monoclinic ordered Si₀.₂₅Sn₀.₇₅O₂ in C2/m, monoclinic was studied in DFT-PBEsol, where its volume equals 11.0 Å³/atom. trigonal InBNP in P3m1, trigonal (pressurized to 7.5 GPa) was studied in DFT-HSE06, where its volume equals 13.1 Å³/atom. orthorhombic CuIr₃ in Pmmm, orthorhombic was studied in rMS-RPBEl, where its volume equals 13.4 Å³/atom. Within CHGNet 0.3.0 (machine-learned potential), B2 RhAl in Pm-3m is found to have a volume of 13.6 Å³/atom. tetragonal Al₂Ir₃Ta in P4/mmm, tetragonal was studied in PET-MAD-S 1.6 (machine-learned potential), where its volume equals 14.3 Å³/atom. monoclinic YHOSe in P2₁/m, monoclinic (-4.5% biaxial strain parallel to (001)) was studied in DFT-PBEsol, where its volume equals 15.5 Å³/atom. Within DFT (LDA), HfZr2S3Se3 in P3m1 is found to have a volume of 22.1 Å³/atom. Within DFT-PBEsol, rhombohedral ZnAuNiY in R3m, rhombohedral is found to have a volume of 17.8 Å³/atom.